Computed values

clean W(110), Mo atom (in C12H30MoN4; bonded to 4 N, and to W of the surface) of reacted Mo(NtBu)2(NMe2)2 (split into C10H24MoN3 (on W) and C2H6N (on W)), adsorbate coverage of 0.67 per nm² / r2SCAN ΔSCF on r2SCAN+rVV10 geometries (remark: not checked against measurements; other products may be lower; less sure for a transition metal in a compound) / core-level Mo 3d5/2 binding-energy shift (relative to Mo bonded to 4 N in gaseous Mo(NtBu)2(NMe2)2, after adding the adsorbate-free surface's work function) -1.82 eV / initial-state part of the Mo 3d5/2 shift (relative to Mo bonded to 4 N in gaseous Mo(NtBu)2(NMe2)2, after adding the adsorbate-free surface's work function) 0.90 eV / final-state (screening) part of the Mo 3d5/2 shift (relative to Mo bonded to 4 N in gaseous Mo(NtBu)2(NMe2)2, after adding the adsorbate-free surface's work function) -2.72 eV